First-principles data

β-Si3N4(10-10) surface with 4.5 NH2 and 4.5 NH groups per nm², etch step (*N)2SiF2 + HF(g) + NH3(g) → (*N)SiF3 + *NH + NH3(g) (HF breaking the Si-N back bond, with NH3 as the proton's relay; once the site has reacted with 1 HF), A = 1.32 nm² per surface cell; ωB97M-V//r²SCAN+rVV10 (remark: not checked against measurements; a proton is already shared or passed in the adsorbed state); E_ads of both molecules together before reaction (negative if bound) -1.40 eV
α-cristobalite SiO2(101) slab terminated by 4.9 single Si–OH groups per nm² of surface, etch step (*O)SiF3 + HCl(g) + H2O(g) → *OH + H2O(g) + SiClF3(g) (HCl breaking the last Si-O back bond, with H2O as the proton's relay; once the site has reacted with 2 HF), 1.63 nm² slab model; RPBE//r²SCAN+rVV10 (remark: not checked against measurements; a proton is already shared or passed in the adsorbed state); energy of co-adsorption of both molecules prior to reaction (exothermic negative) -0.25 eV
Ge(100)-2×1 with each dimer capped by one OH and one H and all OH aligned along one side of the row, etch step (*Ge)2(*GeH)Ge(OH) + HF(g) + HF(g) → (*Ge)(*GeH)GeF(OH) + *GeH + HF(g) (HF breaking the Ge-Ge back bond, with a second HF as the proton's relay), at the Ge initially bonded to O at 1.80 Å and to Ge at 2.44, 2.45 and 2.52 Å, breaking its 2.44 Å bond, 1.28 nm² cell; rev-vdW-DF2//r²SCAN+rVV10 (remark: not checked against measurements); energy of co-adsorption of both molecules prior to reaction (exothermic negative) -1.63 eV; overall reaction energy (isolated reactants to isolated products) -0.06 eV; ΔE on going from isolated reactants to isolated products at the preferred site among those tested -0.13 eV; reaction energy before product desorption (relative to isolated reactants) -0.62 eV; desorption energy of the gas-phase product 0.56 eV